First-principles data

* breakdown of Mo(C2H5)F4 already adsorbed on molybdenum (110) into MoF4* and C2H5*: optB88-vdW//rev-vdW-DF2 (remark: this method puts whole depositions too far uphill) reaction energy (each species adsorbed separately) -0.72 eV